Mg6ZnIn (P4/mmm) by DFT-r2SCAN → bulk modulus B0 45 GPa
In2GeSe4 (C2/m) by r²SCAN+rVV10 → ratio of bulk modulus to shear modulus 2.13, longitudinal wave velocity 3.79 km/s, sound velocity vT (shear mode) 2.04 km/s, mean sound speed 2.28 km/s, Debye temperature θD 232 K, amorphous limit of the lattice thermal conductivity 0.51 W m-1 K-1
Cs2RbCeCl6 (Fm-3m) by r²SCAN+U → heat of formation -2.44 eV/atom
C16H26FeSe2Si2 (P-1) by r²SCAN+SOC → SOC-induced valence-band spin splitting 0.00 meV, valence-band spin-splitting strength αv 0.00 eV Å, conduction band spin-splitting energy 0.00 meV, spin-splitting coefficient α for conduction electrons 0.00 eV Å
RbNa2SbCl6 (R3) by r²SCAN+rVV10 → cell volume per atom 28.2 Å3/atom
RbTlPtF6 (P312) by DFT-r2SCAN → Rb 4p orbital occupancy per atom 6.0, Rb 4p-band center vs. VBM (occupied states) -8.89 eV, Tl 6s orbital occupancy per atom 1.9, Tl 6s-band center vs. VBM (occupied states) -2.36 eV, Tl 6p orbital occupancy per atom 0.3, Tl 6p-band center vs. VBM (occupied states) -3.59 eV
ordered Sr0.625Ca0.375Te (R-3m) by r²SCAN+rVV10 → cell volume per atom 35.1 Å3/atom
Cs4AgAuO (P21/m) by DFT-r2SCAN → mean atoms-in-molecules (AIM) basin volume for Cs 44.9 Å3, mean atoms-in-molecules (AIM) basin volume for Ag 62.8 Å3, mean atoms-in-molecules (AIM) basin volume for Au 51.2 Å3, mean atoms-in-molecules (AIM) basin volume for O 21.9 Å3
Zr3PdZn2 (P4/mmm) by DFT-r2SCAN → ρλ along the worst axis 24.0 ×10⁻¹⁶ Ω m²
La2Pt2Ga (C2/c) by DFT-r2SCAN → mean atoms-in-molecules (AIM) basin volume for La 22.0 Å3, mean atoms-in-molecules (AIM) basin volume for Pt 25.0 Å3, mean atoms-in-molecules (AIM) basin volume for Ga 20.2 Å3
Tl3CrS3 (P21/m) by r²SCAN+rVV10 → principal EFG component Vzz at the Cr site -1.18 ×10²¹ V/m², electric field gradient asymmetry η at the chromium nucleus 0.93, magnitude of e²qQ/h at the Cr site 4.27 MHz, position of the highest-frequency peak in the chromium NQR spectrum 2.42 MHz
Li2SrI4 (C2/m) by r²SCAN+rVV10 → magnitude of e²qQ/h at the Sr site 14.1 MHz, position of the highest-frequency peak in the strontium NQR spectrum 2.31 MHz
K8I3BrCl4 (R-3m) by DFT-HSE06 → computed E_gap with SO coupling 4.72 eV
YAuGa (Imm2) by DFT-r2SCAN → shear elastic modulus 54.6 GPa, E-modulus 139 GPa, Poisson coefficient 0.27, ρ_calc 9.56 g cm⁻³, bulk modulus B 98.3 GPa, A^U 0.14
EuH2 (Pnma) by DFT-r2SCAN → electron effective mass m* 0.87 m₀
C34H28Cl4Cu2N2O8 (P-1) by r²SCAN+rVV10 → ratio of bulk modulus to shear modulus 2.08, longitudinal wave velocity 3.45 km/s, sound velocity vT (shear mode) 1.86 km/s, mean sound speed 2.08 km/s, Debye temperature θD 281 K, amorphous limit of the lattice thermal conductivity 0.82 W m-1 K-1
NaBiCdO4 (Imma) by DFT-r2SCAN → Bi 6s orbital occupancy per atom 1.0, Bi 6s-band center vs. VBM (occupied states) -8.83 eV, Bi 6p orbital occupancy per atom 1.1, Bi 6p-band center vs. VBM (occupied states) -3.83 eV, Cd 4d orbital occupancy per atom 9.9, Cd 4d-band center vs. VBM (occupied states) -6.26 eV
Li2CeI8 (C2/m) by r²SCAN+rVV10 → shortest Li–I bond length 2.74 Å, I–I nearest-neighbor distance 2.78 Å, shortest Ce–I bond length 2.99 Å
Cs4Cd2PbSn (Amm2) by r²SCAN shifted to the HSE06 gap+SOC → computed absorption onset energy minus bandgap 0.27 eV, direct optical absorption onset E_onset at 10 μm⁻¹ 1.43 eV, direct optical absorption coefficient α at λ = 589 nm 52 per μm, ideal PCE at 0.5 μm absorber thickness (direct transitions only) 17.6 %
Ti2CrRh9 (P4/mmm) by DFT-r2SCAN → shear elastic modulus 141 GPa, E-modulus 355 GPa, Poisson coefficient 0.26, ρ_calc 10.8 g cm⁻³, bulk modulus B 246 GPa, A^U 0.49
C7H11O15S2Sc3 (P-1) by r²SCAN+SOC → SOC-induced valence-band spin splitting 0.00 meV, valence-band spin-splitting strength αv 0.00 eV Å, conduction band spin-splitting energy 0.00 meV, spin-splitting coefficient α for conduction electrons 0.00 eV Å
C6H10Cl4N2Pt (P21/c) by r²SCAN+rVV10 → C 2p orbital occupancy per atom 2.9, C 2p-band center vs. VBM (occupied states) -4.41 eV, Cl 3p orbital occupancy per atom 5.4, Cl 3p-band center vs. VBM (occupied states) -1.26 eV
UZr3N4 (P2/c) by DFT-r2SCAN → intraband plasma frequency 2.70 eV, Fermi velocity vF (rms) 2.62 ×10⁵ m/s, product of electrical resistivity ρ and carrier mean free path λ 19.2 ×10⁻¹⁶ Ω m², min. plasma freq. 2.50 eV, largest intraband plasma frequency 2.94 eV, product of bulk resistivity and mean free path (ρ0λ) along the optimal axis 16.5 ×10⁻¹⁶ Ω m²
Ba4BiO6 (R-3c) by DFT-r2SCAN → ratio of bulk modulus to shear modulus 2.28, longitudinal wave velocity 4.26 km/s, sound velocity vT (shear mode) 2.24 km/s, mean sound speed 2.50 km/s, Debye temperature θD 279 K, amorphous limit of the lattice thermal conductivity 0.68 W m-1 K-1